La2ZnMnO6 in C2/m by r2SCAN+U and HSE06 -> electronic contribution to the dielectric constant 5.31, lattice contribution to the permittivity ε_latt 21.4, refractive index 2.30, optical birefringence 0.045, reflectance in the transparent region below the gap 0.156, electronic part of the polarisability (αel) 16.6 Å³ per formula unit
Ag2SeF6 in C2/m by DFT-HSE06 -> electronic contribution to the dielectric constant 3.03, refractive index 1.74, optical birefringence 0.064, reflectance in the transparent region below the gap 0.073, electronic part of the polarisability (αel) 12.7 Å³ per formula unit
cascandite (CaScSi3O8(OH)) by DFT-r2SCAN -> electronic contribution to the dielectric constant 2.87, lattice contribution to the permittivity ε_latt 5.14, refractive index 1.69, optical birefringence 0.044, reflectance in the transparent region below the gap 0.066, electronic part of the polarisability (αel) 15.9 Å³ per formula unit
PrEr3S6 in P2_1/m by DFT-HSE06 -> electronic contribution to the dielectric constant 6.04, refractive index 2.46, optical birefringence 0.036, reflectance in the transparent region below the gap 0.178, electronic part of the polarisability (αel) 34.9 Å³ per formula unit
In2WO4 in P-3m1 by r2SCAN+U (remark: has imaginary modes) -> electronic contribution to the dielectric constant 4.98, refractive index 2.23, optical birefringence 0.121, reflectance in the transparent region below the gap 0.145, electronic part of the polarisability (αel) 18.4 Å³ per formula unit, max. polar LO freq. 933 cm^-1
ZnIn2GeN4 in I-42m by DFT-r2SCAN -> electronic contribution to the dielectric constant 7.02, lattice contribution to the permittivity ε_latt 5.35, refractive index 2.65, optical birefringence 0.005, reflectance in the transparent region below the gap 0.204, electronic part of the polarisability (αel) 17.1 Å³ per formula unit
MgP2 in Pna21 by DFT-r2SCAN -> electronic contribution to the dielectric constant 6.79, lattice contribution to the permittivity ε_latt 1.70, refractive index 2.61, optical birefringence 0.304, reflectance in the transparent region below the gap 0.198, electronic part of the polarisability (αel) 10.9 Å³ per formula unit
TbB3O6 in C2/c by DFT-HSE06 -> electronic contribution to the dielectric constant 3.05, refractive index 1.75, optical birefringence 0.085, reflectance in the transparent region below the gap 0.074, electronic part of the polarisability (αel) 9.29 Å³ per formula unit
YP3O9 in Cc by DFT-HSE06 -> electronic contribution to the dielectric constant 2.37, refractive index 1.54, optical birefringence 0.023, reflectance in the transparent region below the gap 0.045, electronic part of the polarisability (αel) 14.3 Å³ per formula unit
cubic perovskite rubidium lead trichloride by r2SCAN and r2SCAN+rVV10 (remark: has imaginary modes) -> electronic contribution to the dielectric constant 3.52, refractive index 1.88, optical birefringence 0.000, reflectance in the transparent region below the gap 0.093, electronic part of the polarisability (αel) 19.3 Å³ per formula unit, max. polar LO freq. 248 cm^-1
Ag4SeS in P4mm by DFT-HSE06 -> electronic contribution to the dielectric constant 6.86, refractive index 2.62, optical birefringence 0.235, reflectance in the transparent region below the gap 0.200, electronic part of the polarisability (αel) 22.3 Å³ per formula unit
Sc(NH3)Br3 in P-1 by DFT-HSE06 -> electronic contribution to the dielectric constant 3.25, refractive index 1.80, optical birefringence 0.104, reflectance in the transparent region below the gap 0.082, electronic part of the polarisability (αel) 15.6 Å³ per formula unit
Li2VO(SO4)2 in I4cm by DFT-HSE06 -> electronic contribution to the dielectric constant 2.53, refractive index 1.59, optical birefringence 0.038, reflectance in the transparent region below the gap 0.052, electronic part of the polarisability (αel) 13.7 Å³ per formula unit
CsFe2Se3 in Cmcm by r2SCAN+rVV10 and HSE06 -> electronic contribution to the dielectric constant 6.01, lattice contribution to the permittivity ε_latt 2.35, refractive index 2.45, optical birefringence 0.601, reflectance in the transparent region below the gap 0.177, electronic part of the polarisability (αel) 24.6 Å³ per formula unit
copper tungsten sulfide in P-42m by r2SCAN and r2SCAN+rVV10 -> electronic contribution to the dielectric constant 5.81, lattice contribution to the permittivity ε_latt 0.32, refractive index 2.41, optical birefringence 0.471, reflectance in the transparent region below the gap 0.171, electronic part of the polarisability (αel) 22.1 Å³ per formula unit
SrCl2·2H2O in C2/c by r2SCAN and r2SCAN+rVV10 -> electronic contribution to the dielectric constant 2.72, lattice contribution to the permittivity ε_latt 3.98, refractive index 1.65, optical birefringence 0.066, reflectance in the transparent region below the gap 0.060, electronic part of the polarisability (αel) 10.2 Å³ per formula unit; vs measured: refractive index = 1.594 (at 589 nm)